Calculated properties

Compound & Symmetry & System & Functional & Remark & Defect formation energy [eV] \\
\hline
trigonal selenium & P3$_{1}$21 & neutral Li at an interstitial site (Li$_\text{i}$), 27-atom supercell, referenced to the pure elements & GGA-PBE & doubtful & -0.67 \\
calcium disilicide (CaSi$_{2}$) & P4$_{3}$32 & neutral Ca-on-Si antisite (Ca$_\text{Si}$), supercell size: 24 atoms, chemical potential limit: Si-rich & PBE+D3 & doubtful: it includes the strain energy of another functional's geometry & 2.08 \\
zinc(II) oxide (ZnO) & R3m & neutral Li at an interstitial site (Li$_\text{i}$), 32-atom supercell at +1% equibiaxial strain parallel to (111), O-rich growth conditions & SevenNet-0 (machine-learned potential) & - & -0.45 \\
Ga$_{3}$AlO$_{6}$ (gallium aluminum oxide) & R3 & neutral Al-on-Ga antisite (Al$_\text{Ga}$) (site 3 of 3), 40-atom supercell, referenced to the pure elements & PBE+D3(BJ) & doubtful: it includes the strain energy of another functional's geometry & -2.83 \\